Simulation summary

HGaO$_{2}$ [Pnma], cell parameters taken from HScO$_{2}$ / HSE06 hybrid DFT / calculated smallest direct gap: 3.460 eV; vs observed: HGaO2 (α, Pnma): optical gap = 5.27 eV (direct allowed transition, sol-gel dip-coated film on quartz, UV-VIS absorption)
HfTiO$_{4}$ (hafnium titanate) [I-4m2] / WC / calculated smallest direct gap: 2.614 eV
LaLuAl2O6 [R32] / HSE06 hybrid DFT / calculated smallest direct gap: 6.811 eV
AlNbO$_{4}$ (aluminum niobate) [Cmmm], +2.4% (010) biaxial strain / HSE06@PBE / calculated smallest direct gap: 3.431 eV
Ga4Al2SbPAs4 [C2], +1% biaxial strain in the (001) plane / HSE06@PBE / calculated smallest direct gap: 1.229 eV
SnHfSiO$_{6}$ [P2], +1.5% [010] uniaxial strain / HSE06@PBE / calculated smallest direct gap: 5.340 eV
ScGaO$_{3}$ [Pnma], +1.5% [001] uniaxial strain / r2SCANh / calculated smallest direct gap: 5.563 eV
CdZnPbGeO6 [R3] / HSE06@PBE / calculated smallest direct gap: 2.154 eV
CuI [P-3m1] / DFT-LDA / calculated smallest direct gap: 1.792 eV; vs observed: CuI (F-43m): band gap = 3.1 eV (approximate value)
SnGe$_{2}$O$_{6}$ [C222], cell parameters taken from SnSi$_{2}$O$_{6}$ / DFT (PBEsol) / calculated smallest direct gap: 2.878 eV
CuAu-ordered Ga$_{2}$PAs [P-4m2] / B3LYP / calculated smallest direct gap: 2.210 eV; vs observed: GaP0.5As0.5 (alloy, F-43m): smallest direct gap = 2.04 eV (polycrystal, 1e+17 carriers per cm³, 300 K, electroreflectance)
InGaS2, sheet / GLLB-SC / calculated smallest direct gap: 3.312 eV